With hybrid DFT (HSE06), we obtain for a Lu substitutional on Sc in LaScTiIr2 (space group No. 119) (1 in every 5 substituted) a substitutional energy of 0.54 eV. Calculations on a Ge substitutional on P in In4NPAs2 (space group No. 25) (1 in every 4 substituted) with r²SCAN+rVV10 (remark: doubtful: it includes the strain energy of another functional's geometry) yield a substitutional energy of 1.49 eV. Calculations on a Ge substitutional on Ga (site 3 of 4) in Ga4Al3N5P2 (space group No. 8) (1 in every 8 substituted) with DFT (LDA) (remark: doubtful: it includes the strain energy of another functional's geometry) yield a substitutional energy of 1.80 eV. Calculations on a Pb substitutional on Sb (next to 6 Se) in Sb2Se2Te (space group No. 160) (1 in every 14 substituted) with r²SCAN+D3(BJ) yield a substitutional energy of -0.49 eV. Calculations on a Sb substitutional on As (next to 2 Si) in Ba3Si2As4 (space group No. 15) (1 in every 16 substituted) with PET-OMat-S (machine-learned potential) yield a substitutional energy of 0.55 eV. With r²SCAN+SOC, we obtain for an In substitutional on Ga in Mg2Rh5GaB2 (space group No. 127) (1 in every 4 substituted) a substitutional energy of 1.02 eV. With DFT-PBEsol, we obtain for a Sn substitutional on P (site 3 of 4) in Ga2AlP2As (space group No. 156) (1 in every 12 substituted) a substitutional energy of 1.90 eV. Calculations on a Pb substitutional on Sr (6-fold site) in Sr2MoO5 (space group No. 12) (1 in every 8 substituted) with DFT (r2SCAN) yield a substitutional energy of 3.54 eV.